Calculated properties

We ran HSE06 on a neutral vacancy on the palladium sublattice (site 3 of 3) in Sn₃Pd₄ScBa₂ [P-4m2] (30-atom host supercell) and found that its density of states within about 0.4 eV of the Fermi level is 0.504 states/eV per atom.
When a cadmium atom occupying a zinc lattice site (6-fold site) in Zn₂Sc [P6₃/mmc] (1/24 substitution) is calculated with r2SCAN, the substitution energy is 0.43 eV.
When the (10-10) surface of Ta2Mo [P-3m1] (11.9 Å film) is calculated with PBEsol, the density of states within about 0.2 eV of the Fermi level is 0.922 states/eV per atom.
When a bromine atom occupying a selenium lattice site (site 1 of 2) in BiCu₂YO₂Se₂ [P4mm] (1/8 substitution) is calculated with optB88-vdW (remark: doubtful: it includes the strain energy of another functional's geometry), the substitution energy is 0.37 eV.